Simulation summary

We ran RPBE//PBE0-D3(BJ) on the gas-phase reaction Al(dmap)Cl2 → Al(dmap)Cl + Cl (dmap: 1-dimethylamino-2-propoxide) (remark: not checked against measurements) and found that its reaction enthalpy at 298 K is 475.4 kJ/mol. We ran HSE06-D3//r²SCAN+rVV10 on HNMe2 adsorbed on β-Si3N4(0001) with 6.0 NH2 and 6.0 NH per nm² (coverage 0.67 per nm², intact) (remark: not checked against measurements) and found that its adsorption energy (negative if bound) is -0.41 eV. We ran r²SCAN on Re at the symmetric [1-210] tilt grain boundary with (10-12) boundary plane in hcp Ru (one solute atom per 0.69 nm²) (remark: this method missed its lab check) and found that its segregation energy from a substitutional site in bulk Ru (negative if bound) (most stable site) is -0.05 eV. When PH₃ adsorbate on the clean (110) surface of molybdenum (coverage 0.89 per nm², reacted: split into P (on Mo) and 3 × H (on Mo), 3 P-H bonds opened) is calculated with RPBE (remark: the same calculation in r2SCAN+rVV10 missed its lab check; other products may be lower), the reactive adsorption energy from the gas (negative if exothermic) is -3.76 eV. When the B_Si defect in 4H-SiC (on the hexagonal site of Si, net spin 1 μB at charge 0 and 0 μB at charge -1) is calculated with HISS, the mass-weighted displacement ΔQ between the charge states (0/-1) is 2.08 amu^½ Å and the largest displacement of an atom between the charge states (0/-1) is 0.41 Å. When the gas-phase reaction Al(CH3CH(CH2)CH3)Cl2 → Al(CH3CH(CH2)CH3)Cl + Cl is calculated with a collision-limit estimate on r²SCAN-D4//PBE0-D3(BJ) with Lindemann falloff (remark: not checked against measurements), the log10 of an upper bound on the rate constant in s⁻¹ (300 °C, in 100 Pa of N2) is -27.8. We ran scalar-relativistic r²SCAN on a neutral Te atom interacting with a neutral I atom in vacuum (lowest electronic state found, relative to the separate atoms) (remark: not checked against measurements) and found that its interaction energy (0.35 Å apart) is 9914.1 eV, its interaction energy (0.4 Å apart) is 6960.6 eV, its interaction energy (0.45 Å apart) is 5017.2 eV, its interaction energy (0.5 Å apart) is 3709.0 eV, its interaction energy (0.6 Å apart) is 2081.0 eV and its interaction energy (0.7 Å apart) is 1239.0 eV. When gaseous AlCl(NEtMe)⁻ (singlet, anion of: chloro(ethylmethylamido)aluminium) is calculated with ωB97X-D3(BJ), the Al-Cl distance is 2.311 Å, the Al-N distance is 1.864 Å and the Cl-Al-N angle is 98 degrees. We ran r²SCAN on a Zn atom (bonded to 4 O at 1.91 to 2.00 Å) (the lower in coupling of 2 such) in amorphous In-Ga-Zn oxide (In:Ga:Zn = 4:2:3) (defect-free, quenched sample 3) (remark: such values missed their lab check; a learned potential made the glass; the sign means little, as η is near 1) and found that its quadrupole coupling C_Q of ⁶⁷Zn is 13.1 MHz and its field-gradient asymmetry η is 0.94. We ran HSE06 ΔSCF on r²SCAN+rVV10 geometries on a C atom (in a molecule with no bond to the surface; bonded to 2 H, O and C) of intact adsorbed SiMe3(OEt) on α-cristobalite SiO2(101) with 4.9 single silanols per nm² (coverage 0.61 per nm²) (remark: its lab check passed, but had no case like this) and found that its core-level C 1s binding energy (from the vacuum level of the adsorbate-free surface, calibrated to one measured line) is 292.11 eV. When the gas-phase dissociation Ge(NHMe)4⁺ → Ge(NHMe)3⁺ + NHMe is calculated with ωB97M-V//ωB97X-D3(BJ) (remark: not checked against measurements), the dissociation energy at 0 K is 1.37 eV. When a Zn atom (neighbours O at 1.92, 1.94, 1.98 and 2.08 Å; nearest metal Ga at 2.90 Å; 6.51 Å from the defect) at an O vacancy holding one H (charge 0; as H on metal; the missing O was bonded to 2 Ga and 1 Zn; nearest metals Zn at 1.6 Å, Ga at 1.9 Å, Ga at 2.2 Å, Zn at 3.3 Å and Zn at 3.6 Å) in amorphous Ga-Zn oxide (Ga:Zn = 2:1) is calculated with r²SCAN (remark: a learned potential made the glass; this form is never the stable one in HSE06), the net s spin on the atom (in its PAW sphere) is 0.002 electrons, the net p spin on the atom (in its PAW sphere) is 0.002 electrons and the net d spin on the atom (in its PAW sphere) is 0.002 electrons. When [Bi(HO₂)(OH)(H₂O)₃]+ in aqueous media (roughly square pyramidal, singlet, ligand bound by 1 O, protonated at O; ligand, in any protonation state: peroxide) is calculated with B3LYP-D4/C-PCM with no outer waters, the O-H bond length of the most positive H is 0.973 Å, the zero-point energy is 263.0 kJ/mol and the coordination number of Bi is 5. When a rutile-type TiO₂–GeO₂ superlattice with (001) interfaces (2 and 2 cation planes in turn, stress-free, space group P-421m, the ideal rutile cell's axes a ≤ b) is calculated with GGA-PBEsol (remark: not checked against measurements), the lattice constant a is 4.495 Å, the lattice constant b is 4.495 Å, the lattice constant c is 2.938 Å and the volume per formula unit is 29.68 Å³. When an m-HfO₂ (-111) slab in vacuum (P21/c, 6 cation layers) (2×1 cell, bare, doped with 1 Si for Hf per 87 Å² cell, dopants in the outermost cation layer) is calculated with r²SCAN+rVV10 (remark: not checked against measurements), the solution energy (taking up α-cristobalite and giving off monoclinic HfO2) is 1.020 eV per Si and the change on doping in the vacuum-level step (face near the dopants minus far face) is 0.44 eV. We ran ωB97M-V//r²SCAN+rVV10 on an inhibitor layer of 3-hexyne (bound by hexyne + H* → C6H11*) on hydroxylated monoclinic ZrO2(-111), with 4.5 bridging OH per nm² (1.33 nm² cell) (remark: r2SCAN+rVV10 missed its lab check on layers' densities and losses; sensitive to the site; this layer may not form) and found that its reaction energy per added molecule (from 0 to 0.8 per nm²) is -1.86 eV, its reaction energy per added molecule (from 0.8 to 1.5 per nm²) is -1.99 eV, its reaction energy per added molecule (from 1.5 to 2.3 per nm²) is -1.83 eV, its reaction energy per added molecule (from 2.3 to 3 per nm²) is -1.90 eV and its reaction energy per added molecule (from 3 to 3.8 per nm²) is -1.04 eV.